First-principles data

compound	symmetry	system	functional	remark	result
In2Ga2AsPSb2	P2	2 + 2 superlattice	DFT (PBEsol)	doubtful	refractive index at 589 nm 3.942; extinction coefficient at 193 nm 2.307
Ag5 Pd5 Sn2	Pmmm	SL with (m, n) = (1, 1)	r2SCAN meta-GGA	doubtful	refractive index at 589 nm 1.878